Computed values

With r2SCAN-D4//ωB97X-D3(BJ), we obtain for the gas-phase ion-pair formation e⁻ + PhSH → Ph⁺ + SH⁻ + e⁻ (parent molecule: benzenethiol) (remark: not checked against measurements) a thermochemical threshold energy at 0 K of 9.56 eV.
With r2SCAN-D4//ωB97X-D3(BJ), we obtain for the gas-phase dissociative ionization e⁻ + InMe2(NH3) → InMe(NH3)⁺ + CH3 + 2 e⁻ (remark: not checked against measurements) a thermochemical threshold energy at 0 K of 7.65 eV.
Calculations on Sb⁻ formation from gaseous Sb(NH$_{2}$) by electron attachment with loss of neutral NH$_{2}$ with CCSD(T)//ωB97X-D3(BJ) (remark: not checked against measurements; a ground state's spin is unsure) yield a thermochemical threshold energy at 0 K of 1.27 eV.
Calculations on the gas-phase ion-pair formation e⁻ + TeCl(NEtMe) → Te(NEtMe)⁺ + Cl⁻ + e⁻ with ωB97M-V//ωB97X-D3(BJ) (remark: not checked against measurements; a ground state's spin is unsure; spin-contaminated) yield a thermochemical threshold energy at 0 K of 6.56 eV.
With r2SCAN-D4//ωB97X-D3(BJ), we obtain for the gas-phase ion-pair formation e⁻ + WCl5(NHMe2) → WCl5⁻ + HNMe2⁺ + e⁻ (remark: not checked against measurements) a thermochemical threshold energy at 0 K of 6.11 eV.
With r2SCAN-D4//ωB97X-D3(BJ), we obtain for CrOCl$_{3}$⁻ formation by electron attachment to gas-phase CrOCl$_{4}$ with loss of a neutral chlorine atom (remark: not checked against measurements) a thermochemical threshold energy at 0 K of -3.12 eV.
Calculations on the RuBr + Br⁺ + 2e⁻ channel in the electron ionization of gas-phase RuBr$_{2}$ with ωB97M-V//ωB97X-D3(BJ) (remark: not checked against measurements; includes a large, rough spin-orbit shift) yield a thermochemical threshold energy at 0 K of 14.80 eV.
With PBE0-D3(BJ)//ωB97X-D3(BJ), we obtain for the gas-phase EI fragmentation FeH(CO)$_{2}$ + e⁻ → [Fe(CO)$_{2}$]⁺ + H + 2e⁻ (remark: not checked against measurements; a ground state's spin is unsure) a thermochemical threshold energy at 0 K of 8.80 eV.
Calculations on the gas-phase dissociative ionization e⁻ + GeCl3(NMe2) → GeCl2(NMe2)⁺ + Cl + 2 e⁻ with ωB97M-V//ωB97X-D3(BJ) (remark: not checked against measurements) yield a thermochemical threshold energy at 0 K of 11.15 eV.
Calculations on Ge(NH$_{2}$)$_{3}$⁻ formation by electron attachment to gas-phase GeH(NH$_{2}$)$_{3}$ with loss of a neutral hydrogen atom with CCSD(T)//ωB97X-D3(BJ) (remark: not checked against measurements) yield a thermochemical threshold energy at 0 K of 1.95 eV.
With PBE0-D3(BJ)//ωB97X-D3(BJ), we obtain for dissociative electron capture by AlH to give Al + H⁻ in the gas phase (remark: not checked against measurements) a thermochemical threshold energy at 0 K of 2.30 eV.
With B2GP-PLYP-D3(BJ)//ωB97X-D3(BJ), we obtain for the gas-phase dissociative ionization e⁻ + AlH(nBu) → AlH⁺ + nBu + 2 e⁻ (remark: not checked against measurements) a thermochemical threshold energy at 0 K of 9.88 eV.
With B2GP-PLYP-D3(BJ)//ωB97X-D3(BJ), we obtain for the gas-phase dissociative electron attachment e⁻ + SiMe2(nPr) → SiMe(nPr) + CH3⁻ (remark: not checked against measurements) a thermochemical threshold energy at 0 K of 2.72 eV.
Calculations on the ion-pair process [CuI]2(g) + e⁻ → CuI⁺(g) + CuI⁻(g) + e⁻ with PBE0-D3(BJ)//ωB97X-D3(BJ) (remark: not checked against measurements) yield a thermochemical threshold energy at 0 K of 9.76 eV.
With ωB97M-V//ωB97X-D3(BJ), we obtain for the gas-phase EI fragmentation BH$_{2}$F + e⁻ → [BH$_{2}$]⁺ + F + 2e⁻ (remark: not checked against measurements) a thermochemical threshold energy at 0 K of 15.47 eV.
Calculations on the gas-phase dissociative electron attachment e⁻ + Ta(NtBu)(NEt2) → Ta(NtBu) + NEt2⁻ with r2SCAN-D4//ωB97X-D3(BJ) (remark: not checked against measurements) yield a thermochemical threshold energy at 0 K of 3.15 eV.
With CCSD(T)//ωB97X-D3(BJ), we obtain for the gas-phase dissociative electron attachment e⁻ + GaH(OMe)2 → Ga(OMe)2⁻ + H (remark: not checked against measurements) a thermochemical threshold energy at 0 K of 1.22 eV.
With r2SCAN-D4//ωB97X-D3(BJ), we obtain for the gas-phase ion-pair formation e⁻ + Mg(OH)(OtBu) → Mg(OH)⁻ + OtBu⁺ (rearranged) + e⁻ (remark: not checked against measurements) a thermochemical threshold energy at 0 K of 8.79 eV.
With B2GP-PLYP-D3(BJ)//ωB97X-D3(BJ), we obtain for the reaction SiH$_{3}$SiH(g) + e⁻ → SiH⁺(g) + SiH$_{3}$(g) + 2e⁻ (remark: not checked against measurements) a thermochemical threshold energy at 0 K of 10.43 eV.
Calculations on the gas-phase DEA channel Mo(OH)$_{3}$ + e⁻ → Mo(OH)$_{2}$ + OH⁻ with ωB97M-V//ωB97X-D3(BJ) (remark: not checked against measurements) yield a thermochemical threshold energy at 0 K of 2.74 eV.
Calculations on the gas-phase dissociative ionization e⁻ + MoEtCl → MoCl + C2H5⁺ + 2 e⁻ with CCSD(T)//ωB97X-D3(BJ) (remark: not checked against measurements) yield a thermochemical threshold energy at 0 K of 10.65 eV.
With CCSD(T)//ωB97X-D3(BJ), we obtain for the gas-phase dissociative ionization e⁻ + SiHEt → SiH + C2H5⁺ + 2 e⁻ (remark: not checked against measurements) a thermochemical threshold energy at 0 K of 11.00 eV.
Calculations on dissociative electron capture by BiBr to give Bi + Br⁻ in the gas phase with B2GP-PLYP-D3(BJ)//ωB97X-D3(BJ) (remark: not checked against measurements) yield a thermochemical threshold energy at 0 K of -0.58 eV.
Calculations on the gas-phase dissociative ionization e⁻ + GaMe(OH2) → GaMe⁺ + H2O + 2 e⁻ with B2GP-PLYP-D3(BJ)//ωB97X-D3(BJ) (remark: not checked against measurements) yield a thermochemical threshold energy at 0 K of 7.96 eV.